Simulation summary

compound	symmetry	case	functional	remark	result
Na2PdC2	P-3m1	at 300 K	r2SCAN	-	lattice thermal conductivity (a) 2.3 W/(m K); lattice thermal conductivity (b) 2.3 W/(m K); lattice thermal conductivity (c) 15 W/(m K)
FeTa$_2$S$_6$	Cm	-	HSE06 + spin-orbit coupling	-	undoped conductivity over relaxation time (900 K) 0.00024 ×10¹⁸ per Ω m s
Ti2Fe3Sb2	R3m	-	r²SCAN + spin-orbit coupling	-	magnetic anisotropy constant 0.047 MJ/m³; magnetic anisotropy energy 0.011 meV per magnetic atom
MnGaSe$_3$	Cmc2$_1$	-	r²SCAN+rVV10	-	rms displacement at 298 K (Mn, a) 0.107 Å; rms displacement at 298 K (Mn, b) 0.112 Å; rms displacement at 298 K (Mn, c) 0.098 Å; rms displacement at 298 K (Ga, a) 0.105 Å; rms displacement at 298 K (Ga, b) 0.130 Å; rms displacement at 298 K (Ga, c) 0.098 Å
CaAgAuGa2	Imm2	-	r2SCAN	-	field gradient Vzz (Au) 16.6 ×10²¹ V/m²; field gradient's asymmetry (Au) 0.59; quadrupole coupling size (Au) 220 MHz; highest NQR line (Au) 116 MHz
BaLaZnAmO$_5$	Fmmm	-	r2SCAN	-	site moments (Am) 5.35 μB
B$_6$C	R$\bar{3}$m	valence-band holes	HSE06 + spin-orbit coupling	-	Seebeck coefficient at 900 K (doping 1e+18 per cm³) 0 μV/K; Seebeck coefficient at 900 K (doping 1e+19 per cm³) 8 μV/K; Seebeck coefficient at 900 K (doping 1e+20 per cm³) 89 μV/K; Seebeck coefficient at 900 K (doping 1e+21 per cm³) 185 μV/K
inverse spinel zinc orthostannate	Imma	Sn-on-Zn antisite defect, 4c site (0.25, 0.25, 0.25), most favorable growth conditions for this defect	r²SCAN with HSE06 band edges	further charges may be stable	formation energy with Fermi level at valence band top (charge 0) 1.14 eV
Sm2O2(CN2)	P-3m1	Hf on Sm's site, in the growth that favours it most	r²SCAN with HSE06 band edges	-	formation energy with Fermi level in mid gap 0.65 eV
LaV3O9	P21/m	Si on V's site, site 2e at 0.74 0.25 0.35, in the growth that favours it most	r²SCAN with HSE06 band edges	-	formation energy with Fermi level in mid gap 1.86 eV
Au$_2$SnTe	P2$_1$/m	-	r²SCAN+rVV10	-	field gradient Vzz (Au) 19.9 ×10²¹ V/m²; field gradient's asymmetry (Au) 0.66; quadrupole coupling size (Au) 263 MHz; highest NQR line (Au) 141 MHz
Hf$_3$Ir$_5$B$_2$	P4/mbm	CB electrons	HSE06 + spin-orbit coupling	-	Seebeck coefficient at 300 K (doping 1e+21 per cm³) 0 μV/K